At the ωB97M-V/C-PCM//B3LYP-D4 with no outer waters and a literature proton hydration energy level, [Sr(C<sub>6</sub>H<sub>5</sub>O<sub>2</sub>)(H<sub>2</sub>O)<sub>7</sub>]⁺ = [Sr(C<sub>6</sub>H<sub>4</sub>O<sub>2</sub>)(H<sub>2</sub>O)<sub>6</sub>] + H<sub>2</sub>O + H⁺ (aqueous) (ligand, in any protonation state: catecholate) (remark: the same calculation in ωB97M-V/SMD missed its lab check) shows an acid dissociation exponent at 25 °C of 9.3.

At the r²SCAN level, zinc-doped AlAs (F-43m) with a dopant concentration of 3.4×10²⁰ atoms/cm³ (1.56% of the aluminum replaced) (periodic dopants in charge state q = 0, undoped lattice parameters from r2SCAN) (remark: not checked against measurements) shows a Δ(E<sub>VBM</sub> − E<sub>F</sub>) on switching on spin-orbit coupling for the pristine host in the rigid-band approximation (RBA) at the same p-type carrier density of 0.065 eV.

At the DD-r²SCAN level, Be on C's site next to Be on C's site in C (space group Fd-3m) (in its lowest form at each charge) shows a ΔV<sub>rel</sub> (q = -2, E<sub>F</sub> = E<sub>V</sub>) of 7.6 Å³, a defect relaxation volume in charge state -2 at E<sub>F</sub> = E<sub>CBM</sub> of 5.9 Å³, a dE_f/dε_∥ ((001) biaxial strain, tension positive, charge state -2, E<sub>F</sub> = E<sub>VBM</sub>) of -399 meV/%, a strain derivative of the defect formation energy for uniaxial stress along [110] (tensile strain positive), charge state -2, E<sub>F</sub> at the VBM, minimum over defect orientations of -283 meV/% and a formation energy change per unit tensile strain under [110] uniaxial stress, highest value over orientations, q = -2, E<sub>F</sub> at the valence band maximum of -112 meV/%.

According to r²SCAN ΔSCF on r²SCAN+rVV10 geometries, a Ti atom (in C9H21O3Ti; bonded to 3 O, and to 2 O of the surface) of the adsorbed product of the step Ti(OiPr)4 → Ti(OiPr)3* + OiPr* on clean (-111) face of HfO<sub>2</sub> in the monoclinic phase (adsorbate coverage of 0.76 per nm²) (remark: not checked against measurements; the product may have lower forms; less sure for a transition metal in a compound) has an initial-state part of the Ti 2p3/2 shift (relative to Ti bonded to 4 O in gaseous Ti(OiPr)4) of 1.84 eV.

At the HSE06-D3(BJ)//r²SCAN+rVV10 level, the etch step (*N)SiF3 + H(g) → *N• + SiHF3(g) (H• breaking the last Si-N back bond, from the Si side; once the site has reacted with 2 HF) on β-Si3N4(0001) with 6.0 NH2 and 6.0 NH per nm² (1.50 nm² cell) (remark: not checked against measurements) shows an energy change on adsorption of the intact reactant (negative if bound) of -0.01 eV, a reaction energy ΔE<sub>r</sub> (free reactants → free products) of 0.87 eV, a final-state energy relative to the separated reactants (products still adsorbed) of 0.55 eV and a desorption energy E<sub>des</sub> of the volatile product of 0.33 eV.

At the r²SCAN+rVV10 level, a vacuum-separated Hf<sub>0.5</sub>Zr<sub>0.5</sub>O<sub>2</sub> (001) slab containing 6 cation planes and constructed from the antipolar orthorhombic structure (space group Pbca) (bare slab biaxially strained by +3%, Hf and Zr on alternating cation planes, indices based on a 10.0 × 5.2 × 5.1 Å unit cell) (remark: not checked against measurements; it may have no barrier to the lower form; only metastable) shows an interlayer separation Δz between cation planes 1 and 2 (plane 1 on the higher-vacuum-level side) of 2.520 Å, an interlayer separation Δz between cation planes 2 and 3 (plane 1 on the higher-vacuum-level side) of 2.540 Å, an interlayer separation Δz between cation planes 3 and 4 (plane 1 on the higher-vacuum-level side) of 2.543 Å, an interlayer separation Δz between cation planes 4 and 5 (plane 1 on the higher-vacuum-level side) of 2.535 Å and an interlayer separation Δz between cation planes 5 and 6 (plane 1 on the higher-vacuum-level side) of 2.510 Å.

At the r²SCAN level, an In atom (bonded to 5 O; 3.52 Å from the defect) at interstitial H (charge -1; as a hydroxyl; nearest metals Zn at 2.4 Å, Zn at 2.5 Å, In at 2.7 Å, In at 3.0 Å and Zn at 3.1 Å) in amorphous 5:1:3 indium-gallium-zinc oxide (remark: not checked against measurements; a learned potential made the glass; it may ionize in a larger cell; metals trap two of the electrons, and in HSE06 such forms are almost never as stable as charge +1; without the cell's charged background, about 0.2 eV higher per unit of positive charge; with the core hole its sign may differ) shows an initial-state In 1s core-level shift (CLS) from the mean In binding energy in the defect-free film of -0.11 eV and an initial-state In 1s core-level shift (CLS) from the same atom's binding energy in the pristine structure of 0.06 eV.

At the rev-vdW-DF2 level, CO2 adsorbed on bare Al(111) (coverage 0.91 per nm², intact) (remark: at best metastable, as a reacted form is lower in r2SCAN+rVV10) shows a min. d(O–Al), adsorbate O to surface Al of 1.86 Å.